DFT results

Q: What does PBEsol give for AlIn2GaAs4 [P-42m] (+0.8% uniaxial strain along [001])?
A: The calculated band gap is 0.20 eV.

Task: estimate the PET-MAD-S 1.6 (machine-learned potential) result for W2MoO9 (tungsten molybdenum oxide) [Cmmm] (biaxial ε∥ = -1.5%, (001) plane).
Answer: strain energy Es 10.08 meV atom⁻¹ and average of the two in-plane principal stresses (tension taken as positive) -7.346 GPa

Task: estimate the LDA+SOC result for As2BGa [P3m1] (with the lattice vectors of GaBP2).
Answer: D(E) averaged from about 0.2 eV below to about 0.2 eV above EF 0.098 states/eV per atom

Q: What does PBEsol give for half-Heusler LiMgP [F-43m]?
A: The directional harmonic mean hole mass ⟨1/mh*⟩⁻¹ is 0.380 m_0.